First-principles data

Within HSE06@PBE, a nanosheet of calcium dichloride is found to have a valence band maximum below the vacuum level of 9.2 eV. Within MACE-MPA-0 (machine-learned potential), Sr2SeSO6 (P-1) (2/2 superlattice) is found to have a B$_0$ of 52 GPa. A sheet of BiSbSeTe2 was studied in PET-OMat-S (machine-learned potential) (remark: doubtful: it includes the strain energy of another functional's geometry), where its heat of formation equals -0.2 eV per atom. NbMoSe$_2$S$_2$ (Cm) (1 + 1 superlattice) was studied in PBE+D3(BJ) (remark: doubtful), where its DOS within ~0.4 eV of E$_F$ equals 0.457 states/eV per atom. Within PET-OMAD-S (machine-learned potential), BaSrPt$_2$As$_2$ (P$\bar{3}$m1) (1 + 1 superlattice) is found to have a VRH shear modulus G of 25.29 GPa, an E$_{VRH}$ of 67.93 GPa and a largest normal-mode wavenumber at the simulation cell's Brillouin-zone center of 213.1 cm-1. Within PET-OMAD-S (machine-learned potential), Zr$_2$PdPtSi$_4$ (Pm) (1 + 1 superlattice) is found to have a mean atomic volume of 15 A^3/atom. Within PBE+D3(BJ), a nanosheet of indium(II) telluride is found to have a valence band maximum below the vacuum level of 5.5 eV. A nanosheet of ScSbSe$_2$Te (two layers, parallel, Te over a deeper Se) was studied in LDA+SOC (remark: doubtful), where its work function φ equals 4.2 eV. Within GGA-PBEsol, Ta2ZrNbSi3Ge (Pm) (1 + 1 superlattice) is found to have an average bond length from Nb to its 12 closest atoms of 2.906 angstrom and an average bond length from Zr to its 12 closest atoms of 2.932 angstrom. HfCl4 (P2/c) was studied in GLLB-SC (remark: doubtful), where its directionally averaged hole effective mass (harmonic mean) equals 1.809 m0. Within PET-OMAD-S (machine-learned potential), NbSiC$_2$ (P6$_3$mc) is found to have an elastic stiffness coefficient c$_{44}$ of 47.50 GPa and a largest normal-mode wavenumber at the simulation cell's Brillouin-zone center of 717.4 cm-1. Within DFT-LDA, Mg3Zn3SSe5 (Cm) (2 + 2 superlattice) is found to have a calculated band gap E$_g$ of 1.8 eV. Within EAM (force field), Fe2PtNi (P4/mmm) is found to have a B$_0$ of 173 GPa. B2 TaMo (1 + 1 superlattice) was studied in EAM (force field), where its mean atomic volume equals 17 A^3/atom. A nanosheet of carbon was studied in revTPSS (remark: doubtful), where its work function φ equals 4.2 eV. Within r2SCAN meta-GGA, Hf$_2$C (P4$_2$/mnm) is found to have a DOS within ~0.4 eV of E$_F$ of 0.492 states/eV per atom. Within PET-OMat-S (machine-learned potential), Mg$_6$SSe$_5$ (Cm) is found to have a B$_0$ of 46 GPa. LaYCF (R3m) (1 + 1 superlattice) was studied in optB88-vdW, where its DOS within ~0.4 eV of E$_F$ equals 0.349 states/eV per atom. TiHfCN (P4/mmm) was studied in r2SCAN meta-GGA, where its mean atomic volume equals 11 A^3/atom. A nanosheet of Ge$_2$SbScSe$_5$ was studied in DFT-LDA (remark: doubtful), where its valence band maximum below the vacuum level equals 5.0 eV. Within MACE-MPA-0 (machine-learned potential), NiRuGeSi (P1) (2 + 2 superlattice) is found to have a B$_0$ of 172 GPa. Ga$_2$AlInO$_6$ (Cm) (1 + 1 superlattice) was studied in SevenNet-l3i5 (machine-learned potential), where its mean atomic volume equals 12 A^3/atom. HfZr$_3$C$_2$N$_2$ (Cmmm) (1 + 1 superlattice) was studied in MACE-MPA-0 (machine-learned potential), where its heat of formation equals -1.4 eV per atom. Within PBEsol+D3(BJ), Al$_2$LaSbO$_6$ (P4/mmm) (1 + 1 superlattice) (remark: doubtful) is found to have a directionally averaged hole effective mass (harmonic mean) of 1.106 m0. Co$_2$AgPd (P$\bar{6}$m2) (1 + 1 superlattice) was studied in GGA-PBE, where its mean atomic volume equals 14 A^3/atom. A nanosheet of ordered InSe$_{0.5}$S$_{0.5}$ (two layers, turned 180°, S over Se) was studied in PBEsol+D3(BJ) (remark: doubtful), where its CBM depth below vacuum equals 4.3 eV. Within GGA-PBEsol, Pb$_3$CdSe$_4$ (R$\bar{3}$m) is found to have a mean atomic volume of 27 A^3/atom. HfZrCr$_2$C$_2$N$_2$ (P3m1) (1 + 1 superlattice) was studied in r2SCAN meta-GGA (remark: not the ground state; doubtful: it includes the strain energy of another functional's geometry), where its heat of formation equals -0.5 eV per atom. A sheet of MoSSe (two layers, turned 180°, S over a hollow) was studied in PBE+D3(BJ), where its interlayer binding energy of the bilayer equals 0.487 J/m².